First-principles data

Compound  Symmetry  System  Functional  Remark  Largest spin moment on one atom [μB]
TiRb3Cl6  No. 148  -  r2SCAN+D3(BJ)-ATM  -  0.877
Ba4SeTe3  No. 65  Sb(Se) center, 1 in 4  r²SCAN  doubtful  0.569
Mn6Ag6Na6Te11S  No. 157  -  r2SCAN+rVV10  not the ground state  4.556
SnNbS2Se2  No. 164  vanadium at the tin position, 1 in 4  HSEsol  -  1.792
nickel(II) metavanadate  No. 38  (010)-oriented surface, 8.0 Å film  r2SCAN+rVV10  -  1.648
KRb2TeH  No. 123  As(Te) center, 1 in 8  HSE06  doubtful  0.793
cobalt dibromide  No. 164  ultrathin sheet, 4 layers  mTASK  -  2.734
bromellite (beryllia)  -  Pt(Be) center, 1 in 18  r²SCAN  doubtful: two programs disagree under PBEsol  1.265